{"formula": "MgCdB4H16", "sg": "Cmm2", "xc": "PET-OMat-S+D3(BJ) (machine-learned potential)", "remark": "doubtful: the cell and its end members may not have kept one structure", "MgB2H8–CdB2H8 mixing energy (P42nm endmembers as reference) [meV per atom]": 1.083}